DFT results

* Nb at the Σ13 (431)[-111] STGB in bcc Mo, substituting for Mo 1.7 Å from the boundary plane, one solute atom per 1.01 nm²: DFT-r2SCAN (remark: this method missed its lab check) segregation energy relative to a substitutional site in bulk Mo (negative = favorable segregation) 0.09 eV